Na<sub>8</sub>CmO<sub>6</sub> (space group P-1) by r2SCAN => effective hole mass m<sub>h</sub> parallel to [101] 2.8 mₑ, hole effective mass at 12° from the normal to the ac plane 12 mₑ, m*<sub>h</sub> (13° off [10−1]) 30 mₑ
potassium hexachlorotungstate(IV) (space group C2/m) by r2SCAN+U+rVV10 => calculated minimum direct band gap 1.82 eV, calculated band gap in the presence of spin-orbit coupling 1.59 eV
CaSnV<sub>2</sub>O<sub>8</sub> (space group C2/m) by r2SCAN => stiffness matrix element C<sub>11</sub> 87.8 GPa, stiffness matrix element C<sub>12</sub> 52.0 GPa, stiffness matrix element C<sub>13</sub> 30.9 GPa, stiffness matrix element C<sub>22</sub> 191 GPa, stiffness matrix element C<sub>23</sub> 59.4 GPa, stiffness matrix element C<sub>33</sub> 115 GPa
BaTiSe3 (space group C2221) by r2SCAN+rVV10 => E<sub>form</sub> -1.78 eV per atom
PbHgCl<sub>4</sub> (space group C2/c) by r2SCAN+rVV10 => average Bader volume per Pb atom 23.0 Å^3, average Bader volume per Hg atom 21.5 Å^3, average Bader volume per Cl atom 29.2 Å^3
Mg<sub>3</sub>Ga (space group P6<sub>3</sub>/mmc) by r2SCAN => Ga-4s N(E<sub>F</sub>) per eV per Ga atom 0.078, Ga-4p N(E<sub>F</sub>) per eV per Ga atom 0.65
Ba<sub>5</sub>Ni (space group Cm) by r2SCAN => saturation magnetisation μ_0M_s 0.00 T, spin polarization at the Fermi level 1 %
Cs<sub>4</sub>Y<sub>3</sub>PaS<sub>8</sub> (space group R-3m) by r2SCAN+rVV10 => total DOS at the Fermi energy calculated with SOC 0.39 per eV per atom
UNiGe (space group Pnma) by r2SCAN => electron occupation of the 4s subshell per germanium atom 1.2, centre of gravity of the occupied Ge 4s states with respect to the Fermi energy -9.01 eV, electron occupation of the 4p subshell per germanium atom 2.8, centre of gravity of the occupied Ge 4p states with respect to the Fermi energy -3.01 eV
TlIn<sub>2</sub>WF<sub>8</sub> (space group C2/m) by r2SCAN+U => shortest W–F bond length 1.95 Å, shortest In–F bond length 2.21 Å, shortest Tl–F bond length 2.70 Å
Na2LiSnBr6 (space group R3) by r2SCAN+rVV10 => E<sub>form</sub> -1.32 eV per atom
K3Na2NpO6 (space group C2/m) by r2SCAN shifted to the HSE06 gap + spin-orbit coupling => static index of refraction (electronic only) 1.82, clamped-ion dielectric permittivity ε(∞) 3.33, n at 589 nm 1.88, birefringence Δn at long wavelengths 0.007, birefringence value (Δn) at λ = 589 nm 0.004, Abbe coefficient 19